Simulation summary

trigonal TaMoN2(11-20) (P3m1), 6.1 Å thin film by PET-OMAD-S (machine-learned potential) → surface energy σ 1.30 J/m2
tetragonal La2Sb(100) (I4/mmm), 9.3 Å thin film by DFT (PBE) → surface energy σ 0.78 J/m2
rhombohedral GaTaC2(11-20) (R3m), 5.2 Å thin film by DFT (PBEsol) (remark: doubtful: it includes the strain energy of another functional's geometry) → surface energy σ 2.24 J/m2
ScNbSi4 (Amm2), (010) surface, 3.6 Å film by DFT-LDA (remark: doubtful: it includes the strain energy of another functional's geometry) → surface energy σ 2.08 J/m2
Ni (Fm-3m), (110) surface, 3.7 Å film by PET-OMat-S (machine-learned potential) → surface energy σ 2.42 J/m2 [experimental value: Ni (Fm-3m): mean surface energy = 1.82 J/m²]
half-Heusler NiMnSb (F-43m), (110) surface, 6.3 Å film by DFT (PBE) → surface energy σ 1.19 J/m2
tetragonal ZrCd2(110) (I4/mmm), 6.6 Å thin film by DFT (PBEsol) → surface energy σ 1.33 J/m2
tetragonal Ce2BiO2(101) (I4/mmm), 7.6 Å thin film by MACE-MPA-0 (machine-learned potential) → surface energy σ 0.73 J/m2
orthorhombic HfTa2C3(010) (Immm), 6.7 Å thin film by r2SCAN meta-GGA → surface energy σ 1.69 J/m2
chalcopyrite silver gallium sulfide(110), 10.2 Å thin film by DFT (PBE) → surface energy σ 0.33 J/m2
MnP-type nickel monosilicide(100) (Pnma), 5.2 Å thin film by DFT (PBEsol) (remark: doubtful: it includes the strain energy of another functional's geometry) → surface energy σ 2.40 J/m2
KLaTi2O6 (I-42m), (100) surface, 8.2 Å film by DFT (PBEsol) → surface energy σ 1.01 J/m2
fcc cobalt(111), 8.0 Å thin film by DFT (PBE) (remark: doubtful: it includes the strain energy of another functional's geometry) → surface energy σ 2.05 J/m2 [experimental value: Co (Fm-3m): mean surface energy = 1.95 J/m² (solid-vapour, near melting point)]
rhombohedral AuAgIn(11-20) (R3m), 4.7 Å thin film by DFT (PBEsol) → surface energy σ 0.82 J/m2
trigonal TaVC(11-20) (P3m1), 7.5 Å thin film by DFT (PBE) (remark: doubtful: it includes the strain energy of another functional's geometry) → surface energy σ 3.31 J/m2
orthorhombic Ta3CN2(010) (Amm2), 4.6 Å thin film by DFT-LDA (remark: doubtful: it includes the strain energy of another functional's geometry) → surface energy σ 3.75 J/m2
C54 titanium disilicide(001) (Fddd), 17.0 Å thin film by DFT (PBEsol) → surface energy σ 2.13 J/m2
epsilon-HfH2 (I4/mmm), (100) surface, 3.5 Å film by PET-MAD-S 1.6 (machine-learned potential) → surface energy σ 1.60 J/m2
tetragonal SnGeO4(100) (P-42_1m), 4.6 Å thin film by rigid-ion Morse (force field) → surface energy σ 1.91 J/m2
tetragonal GeSiO4(110) (I4_1md), 8.6 Å thin film by MACE-MPA-0 (machine-learned potential) → surface energy σ 0.93 J/m2
anatase TiO2 (I41/amd), (110) surface, 12.0 Å film by r²SCAN+rVV10 → surface energy σ 1.57 J/m2 [experimental value: TiO2 (anatase, I41/amd): mean surface energy = 0.7 J/m²]
InAlN2 (P3m1), (11-20) surface, 5.0 Å film by PET-OMat-S (machine-learned potential) → surface energy σ 1.48 J/m2
orthorhombic NbMo(100) (Cmmm), 12.8 Å thin film by PW91 (remark: doubtful: it includes the strain energy of another functional's geometry) → surface energy σ 2.99 J/m2
theta-CuGa2(001), 11.5 Å thin film by PW91 (remark: doubtful: it includes the strain energy of another functional's geometry) → surface energy σ 0.77 J/m2